K10SrSi12 [I-43m] | r2SCAN | mean Bader basin volume V_Bader of K 24.6 Å3 | mean Bader basin volume V_Bader of Sr 15.7 Å3 | mean Bader basin volume V_Bader of Si 34.9 Å3
Rb2PdIBr3 [Amm2] | r2SCAN+rVV10 | ⟨q_Bader⟩(Rb) 0.84 e | ⟨q_Bader⟩(Pd) 0.37 e | ⟨q_Bader⟩(I) -0.40 e | ⟨q_Bader⟩(Br) -0.55 e
MgPd4PtSb [P4/mmm] | r2SCAN | 4d orbital population per Pd atom (occupied states) 9.4 | centroid of the occupied Pd 4d PDOS (E_F = 0) -2.70 eV | 5d orbital population per Pt atom (occupied states) 9.3 | centroid of the occupied Pt 5d PDOS (E_F = 0) -2.46 eV | 5s orbital population per Sb atom (occupied states) 1.5 | centroid of the occupied Sb 5s PDOS (E_F = 0) -10.08 eV
K₂Fe(SO₄)₂·2H₂O [P-1] | r2SCAN+U | 3p orbital population per K atom (occupied states) 6.0 | VBM-referenced center of mass of the occupied K 3p partial DOS -12.55 eV | 3d orbital population per Fe atom (occupied states) 6.2 | VBM-referenced center of mass of the occupied Fe 3d partial DOS -3.09 eV | 1s orbital population per H atom (occupied states) 0.4 | VBM-referenced center of mass of the occupied H 1s partial DOS -8.70 eV
BaPdSi₃ [I4mm] | r2SCAN | principal EFG component V_zz at the Ba site 3.14 ×10²¹ V/m² | EFG asymmetry parameter η at the Ba site 0.00 | size of the Ba NMR quadrupolar coupling C_Q 17.9 MHz | highest NQR transition frequency for Ba 8.96 MHz | principal EFG component V_zz at the Pd site -1.11 ×10²¹ V/m² | EFG asymmetry parameter η at the Pd site 0.00
NbPdTa₂ [P4/mmm] | r2SCAN | average volume per atom 17.2 A^3/atom
La4GeAs2S [P2/m] | r2SCAN+rVV10 | CIELAB lightness L* 61 | CIELAB a* 4 | CIE 1976 b* coordinate -2 | C*_ab 4
MnO₈Ta₂Zn [C2] | r2SCAN+U | VB effective density of states at 300 K 2.9e+20 cm⁻³ | E(VB) − E(VB−1) in the spin channel of the valence-band maximum 0.01 eV | separation of the valence-band edges of the two spin channels 0.09 eV